DFT results

[r²SCAN on r²SCAN+rVV10 geometries] free-standing (001) slab of polar orthorhombic (Pca21) Hf₀.₅Zr₀.₅O₂ with 6 cation layers, polarization along c, alternating Hf and Zr planes, 1×2 surface cell, 2 × (OH⁻ on +P, H⁺ on −P), 2 Sm on Hf sites and 1 O vacancy per 53 Å² cell, dopants in the surface cation layer on the −P side (remark: not checked against measurements; includes a lasting rearrangement of the host; sensitive to the arrangement of H): dopant-induced shift in the vacuum-level step ΔE_vac (P+ surface minus P− surface) = -0.73 eV
[DFT (PBEsol)] anatase-phase TiO₂ with 1 Ti replaced by Zn and 2 O replaced by F in a cell of 16 formula units, fully optimized lattice, most stable atomic arrangement found (remark: the same calculation in r2SCAN+rVV10 missed its lab check; these methods wrongly put other TiO2 phases below rutile): total-energy difference (this phase minus rutile) = -33.7 meV per formula unit
[r²SCAN+rVV10//rev-vdW-DF2] SiH₃CH₃* on Si-terminated C54-TiSi₂(111) with 3.7 preadsorbed N(CH₃)₂* per nm², supercell area of 1.36 nm² (remark: the same calculation in rev-vdW-DF2 missed its lab check on clean surfaces): surface binding energy of the adsorbate, Eb (negative if bound) = -0.29 eV
[HSE06 on r²SCAN geometries] amorphous Ga-Zn oxide (Ga:Zn = 2:1), Zn atom (bonded to 4 O; 3.55 Å from the defect) at an O vacancy with one H 2.5 Å away (charge -1; as H on metal; the missing O was bonded to 2 Ga and 2 Zn; the metals nearest to the vacant site are Zn at 1.6 Å, Ga at 2.1 Å, Ga at 2.2 Å, Zn at 2.4 Å and Ga at 3.6 Å) (remark: such values missed their lab check; a learned potential made the glass; metals trap two of the electrons): ⁶⁷Zn NMR quadrupolar coupling parameter C_Q = 28.0 MHz
[r²SCAN+rVV10] rutile-type TiO₂ with 1 Sc and 1 P substituted on the Ti sublattice per 16-formula-unit cell, lowest-energy ordering among those sampled, stress-free, SG Fmm2, parent rutile axes labelled so that a ≤ b (remark: not checked against measurements; functionals disagree on whether it's polar; undoped rutile TiO2 comes out much too soft; includes local shifts around the defects): average polar shift of Ti in the a direction = 0.012 Å, b component of the average Ti polar displacement = 0.012 Å, mean polar off-centring of titanium along the c axis = 0.000 Å
[HSE06 ΔSCF on r²SCAN+rVV10 geometries] amorphous Al₂O₃ surface with OH at an areal density of 7.2 nm⁻², N atom (bonded to C and W) of intact adsorbed W(NtBu)2(NMe2)2, areal coverage of 0.45 per square nanometer (remark: not checked against measurements; one small patch, and a learned potential made the glass; the surface is metastable, as it has a lower form; at best metastable, as a reacted form is lower): core-level N 1s binding-energy shift (relative to N bonded to C and W in gaseous W(NtBu)2(NMe2)2) = 0.74 eV
[PBEsol ΔSCF on r²SCAN+rVV10 geometries] aminated monoclinic HfO₂(001) with 3.8 × 10¹⁴ cm⁻² bridging NH₂ and 3.8 × 10¹⁴ cm⁻² bridging OH, P atom (bonded to 3 H, and to Hf of the surface) of intact adsorbed PH3, areal coverage of 0.95 per square nanometer (remark: its lab check passed, but had no case like this; the surface is metastable, as it has a lower form): EB(P 2p3/2) (adsorbate-free surface E_vac = 0, calibrated to one experimental line) = 136.00 eV
[hybrid DFT (HSE06)] diamond cubic Si in Fd-3m, Te on Si's site next to interstitial C, net spin 1 μB at charge +1 and 0 μB at charge 0 (remark: from an extrapolated curve; such barriers missed their lab check, and real ones can be far lower): classical hole capture barrier at charge 0 from the configuration coordinate diagram = 0.65 eV
[PBEsol on HSE06 geometries] hexagonal GaN, aluminum–lithium complex (AlGa–LiGa), charge -1, spin 1/2, about C1 symmetry, nucleus: Ga with 4 N at 1.93 to 1.96 Å, 1.94 Å from the atom with the most spin, the lower in isotropic coupling's size of 2 such: e²qQ/h for ⁶⁹Ga = 13.7 MHz, net unpaired spin inside the atomic Voronoi polyhedron = -0.002 electrons
[DD-PBE0 on HSE06 geometries] zinc-blende GaP in F-43m, Zn on Ga's site next to Zn on Ga's site, charge -1, spin 1/2, about C2v symmetry, nucleus: Ga with 4 P at 2.34 to 2.37 Å, 4.5 Å from the atom with the most spin, mean of 4 alike (remark: probably depends on the cell's size): net unpaired spin inside the atomic Voronoi polyhedron = 0.000 electrons
[HSE06 on r²SCAN geometries] amorphous mixed oxide of indium, gallium and zinc in the atomic proportions 4:1:1, In atom (bonded to 5 O and 1 H; to 5 O without the defect; 2.02 Å from the defect) at interstitial H (charge -1; as H on metal; nearest metals In at 1.9 Å, In at 2.0 Å, In at 2.7 Å, In at 2.9 Å and In at 3.5 Å) (remark: such values missed their lab check, which had only other elements; a learned potential made the glass; usually not the lowest form at this charge): indium-115 quadrupolar coupling C_Q = -145 MHz
[r²SCAN+rVV10 on rev-vdW-DF2 geometries] clean Rh(111) single-crystal surface, ordered monolayer of the sulfonic acid C18H38O3S (R-SO3H → RSO3* + ½ H2, R = octadecyl), Γ = 4.6 molecules nm⁻², 2/cell (remark: not checked against measurements): reaction energy per molecule relative to the uncoated surface and gas-phase molecules (negative = favorable) = -2.97 eV, bare-substrate work function = 5.25 eV
[r²SCAN ΔSCF] amorphous mixed oxide of indium, gallium and zinc in the atomic proportions 5:1:6, melt-quench model no. 5, without defects (remark: such values missed their lab check; a learned potential made the glass): mean O 1s − In 3d core-level binding energy difference minus that of crystalline In₂O₃ = 0.00 eV, change in mean [BE(O 1s) − BE(Ga 2p)] vs. crystalline β-Ga₂O₃ = -0.54 eV, mean O 1s − Zn 2p core-level binding energy difference minus that of crystalline ZnO = -0.60 eV
[r²SCAN+rVV10] clean Ge(001)-2×1, reaction AlCl3(g) → AlCl2* + Cl* (dissociative adsorption; the two halves go to the two atoms of one dimer) at whichever two nearby dimer atoms give the lowest path (bare Ge and bare Ge), 2.56 nm² cell (remark: the saddle may be that of another motion): ZPE contribution to the surface reaction barrier Ea, referenced to the adsorbed reactant = -0.01 eV, zero-point energy correction to the transition-state energy relative to the separated reactants = 0.02 eV
[LAK on r²SCAN geometries] a-InGaO (In:Ga = 2:1), O atom (bonded to 3 In and 1 Ga; 2.99 Å from the defect) at interstitial H (charge -1; as H on metal; nearest metals Ga at 1.6 Å, In at 2.3 Å, In at 2.9 Å, In at 3.5 Å and In at 3.6 Å) (remark: such values missed their lab check; a learned potential made the glass; usually not the lowest form at this charge; includes a lasting rearrangement of the glass): C_Q(¹⁷O) = -2.63 MHz
[PBEsol on rescaled r²SCAN geometries] Al in #225, B-O interstitial pair, 108-site supercell, B–O distance 5.19 Å, no shared host neighbors, B coordinated by 6 Al and O by 4 Al (remark: not checked against measurements): E_bind (> 0 attractive, < 0 repulsive) = 0.040 eV
[hybrid DFT (HSE06)] wurtzite AlN in #186, cobalt substituting for aluminum (CoAl), defect charge +1, electron spin 5/2, point symmetry close to C_3v: net spin magnetization summed over all Al sites = 0.14 electrons, net spin magnetization summed over all Co sites = 3.17 electrons, net spin magnetization summed over all N sites = 1.69 electrons
[DFT (r2SCAN)] CoSi in P213, free-standing 0.62 nm thick (110) film, 12 atomic layers, both faces Si-terminated and cut 0.58 Å above the next Co/Si layer, with 3.7 N atoms/nm² adsorbed in an ordered layer on the top face, 300 K, current along [1-10] (remark: not checked against measurements; magnetic here, unlike the bulk, perhaps spuriously; functionals differ widely on its moments; the adsorbed layer is unstable against desorbing as molecules): width-normalized ballistic conductance at ΔEF = -0.2 eV = 2.00 G₀/nm, width-normalized ballistic conductance at ΔEF = -0.1 eV = 1.77 G₀/nm, width-normalized ballistic conductance at ΔEF = +0.1 eV = 1.05 G₀/nm, width-normalized ballistic conductance at ΔEF = +0.2 eV = 1.60 G₀/nm
[DFT (r2SCAN)] ZnTe in #216, phosphorus–vacancy complex (PTe–VZn), charge-state-specific ground-state geometry (remark: the pair may not be bound; not checked against measurements): P_min (q = -2, EF at VBM), lowest principal value of the elastic dipole tensor Pij (P > 0 for expansion) = -8.7 eV, median eigenvalue of Pij for q = -2 and EF = Ev (positive = lattice expansion) = -8.1 eV, highest principal component of the elastic dipole tensor, P_max (charge state -2, Fermi level at the valence band maximum, positive for expansion of the host) = -8.1 eV
[r²SCAN ΔSCF on r²SCAN+rVV10 geometries] hydroxylated β-Ga2O3(010), with 5.8 terminal OH and 5.8 bridging OH per nm², F atom (bonded to Mo; F-Mo 1.83 Å; one of 2 alike) of intact adsorbed MoF6, coverage 0.73 per nm² (remark: not checked against measurements; at best metastable, as a reacted form is lower; a bond of the surface opens; less sure, as electrons probably drifted into a level that the hole pulls down): F 1s binding energy shift relative to F bonded to Mo in gas-phase MoF₆ = -2.49 eV, final-state contribution to the F 1s core-level shift relative to F bonded to Mo in gas-phase MoF₆ = -1.77 eV
[HSE06 on r²SCAN+rVV10 geometries] polar orthorhombic (Pca21) HfO2 with Si on 3.12% of the cation sites and Ti on 3.12% of the cation sites, stress-free, one quasi-random Hf30SiTiO64 cell, uniform polarization reversal with oxygen crossing the cation planes, through Pbcm (remark: not checked against measurements): barrier height for polarization switching = 204.0 meV per formula unit
[PBEsol ΔSCF on r²SCAN+rVV10 geometries] clean (010) face of orthorhombic NiSi (Pnma, shortest axis b), Ni atom (bonded to 4 C, and to Si and 2 Ni of the surface) of intact adsorbed Ni(CO)4, areal coverage of 0.89 per square nanometer (remark: not checked against measurements; the thin slab distorts; the surface is metastable, as it has a lower form; partly dissociated, with a bond stretched by over 18%; at best metastable, as a reacted form is lower; less sure for a transition metal in a compound): XPS chemical shift of Ni 2p3/2 vs. Ni bonded to 4 C in Ni(CO)₄(g) (adsorbate-free surface work function added) = -3.00 eV
[harmonic transition-state theory on optB88-vdW//rev-vdW-DF2] step CH₃CH(CH₃)OH* → CH₃CH(CH₃)O* + H* on p-cymene-precovered Ru(0001) (0.6 p-cymene/nm²), 1.59 nm² cell, cymene: p-cymene (remark: the same calculation in rev-vdW-DF2 missed its lab check on clean surfaces' barriers; may be too fast, as any rise to the separated fragments isn't counted): log10(k1/s⁻¹), forward step, T = 200 °C = 7.7, log10(k1/s⁻¹), forward step, T = 300 °C = 8.6, log10(k1/s⁻¹), forward step, T = 400 °C = 9.3
[rev-vdW-DF2//r²SCAN+rVV10] (0001) face of β-Si₃N₄ bearing 6.0 NH₂ and 6.0 NH per 100 Å², reaction Ta-N-H* + TaCl5 → Ta-N-TaCl4* + HCl (next cycle's ligand exchange; following N-H* + TaCl5 → N-TaCl4* + HCl and then N-TaCl4* + NH3 → N-TaCl3(NH2)* + HCl and then N-TaCl3(NH2)* + NH3 → N-TaCl2(NH2)2* + HCl and then N-TaCl2(NH2)2* + NH3 → N-TaCl(NH2)3* + HCl and then N-TaCl(NH2)3* + NH3 → N-Ta(NH2)4* + HCl; the grafted Ta is bonded to one NH of the surface), cell area 1.50 nm² (remark: not checked against measurements): adsorption energy E_ads of the reactant (negative = exothermic) = -1.88 eV, E_rxn (non-interacting reactants to non-interacting products) = -0.84 eV, reaction energy ΔE at the best site sampled, with reactants and products at infinite separation = -0.96 eV, reaction energy from isolated reactants to adsorbed products (before desorption) = -1.28 eV, energy required to desorb the gaseous product = 0.44 eV
[transition-state theory on r²SCAN+rVV10] a single Mn adatom at a B step (with a triangular microfacet) of Ir(111) (remark: this method missed its lab check on barriers): terrace diffusion hop rate per path at 25 °C = 1.9e+09 s⁻¹, terrace diffusion hop rate per path at 100 °C = 8e+09 s⁻¹, terrace diffusion hop rate per path at 250 °C = 4.1e+10 s⁻¹, terrace diffusion hop rate per path at 400 °C = 1e+11 s⁻¹
[rev-vdW-DF2//r²SCAN+rVV10] bare m-ZrO₂(001) + 11.2 HCl(ads)/nm² in a rearranged geometry, removal of one surface atom as ZrCl4(g), 1.07 nm² supercell (remark: not checked against measurements; a rebuilt layer, which a real surface needn't reach; an upper bound): removal energy of the most easily removed site found, with surface species providing any ligands = 1.14 eV
[DFT (r2SCAN)] H interstitial in amorphous Sn-Zn-O (Sn:Zn = 2:1) (remark: a learned potential made the glass; probably too shallow; leaves out levels buried in the valence band): standard deviation across sites of the occupied Kohn–Sham hydrogen level, in the -1 charge state = 0.12 eV
[LAK on r²SCAN geometries] a-InGaO (In:Ga = 1:5), Ga atom (neighbours O at 1.80, 1.85 and 1.86 Å; H at 1.68 Å; nearest metal Ga at 3.08 Å; 1.68 Å from the defect) at an O vacancy holding two H (charge 0; as two H on metals; the missing O was bonded to 3 Ga; nearest metals Ga at 1.9 Å, Ga at 2.0 Å, Ga at 2.1 Å, Ga at 3.7 Å and Ga at 3.9 Å) (remark: such values missed their lab check; a learned potential made the glass; the sign means little, as η is near 1): ⁷¹Ga QCC (C_Q) = 15.9 MHz, EFG tensor asymmetry = 0.93
[rev-vdW-DF2] adsorbate-free wurtzite-structure ZnO(101̄0), ordered monolayer of the phosphonic acid C11H25O4P (R-PO(OH)2 → RPO3H* + H*, R = 11-hydroxyundecyl, H* on a surface anion), Γ = 2.39 molecules nm⁻², 2/cell (remark: protons moved, so the layer isn't quite the equation's product): number of gauche defects in the tails = 0 per cell, avg. no. of bonds to substrate = 2 per molecule, mean d(O_mol–Zn_surf) = 1.94 Å
[DFT (r2SCAN)] O vacancy complexed with NH near the a-SiO₂/β-Ga₂O₃(2̄01) heterointerface, 1.0 Å deep, β-Ga₂O₃ side of interface 1 (remark: one site in one model; the passivant doesn't stay bonded at the defect; the same calculation in HSE06 missed its lab check): (+1/0) trap energy level above the β-Ga₂O₃ valence band (ET − EV) = 0.57 eV
[r²SCAN ΔSCF] amorphous Ga-Zn oxide (Ga:Zn = 1:2), O atom (of a hydroxyl; neighbours Ga at 1.89 Å (which has 4 O), Zn at 2.03 Å (4 O); H at 0.969 Å; 0.97 Å from the defect) at interstitial H (charge -1; as a hydroxyl; nearest metals Ga at 2.5 Å, Zn at 2.6 Å, Ga at 2.7 Å, Zn at 2.7 Å and Zn at 2.7 Å) (remark: a learned potential made the glass; metals trap two of the electrons, and in HSE06 such forms are almost never as stable as charge +1; without the cell's charged background, about 0.2 eV higher per unit of positive charge): O 1s XPS binding energy shift vs. the mean over O atoms in the defect-free film = 1.43 eV
[r²SCAN+rVV10] (101) surface of α-cristobalite SiO₂ with 4.9 Q³ silanols/nm², band of the O-H stretch of weakly hydrogen-bonded OH bonded to Si (the higher in wavenumber of 2 such; one mode per cell) at the reacting site before the step O-HfI3* + NH3 → O-HfI2(NH2)* + HI (earlier: HfI4 binds at O-H and loses I as HI), 1.6 nm² surface cell (remark: such values missed their lab check in r2SCAN+rVV10; rough for a hydrogen-bonded group): anharmonic frequency (Morse estimate) = 3590 cm^-1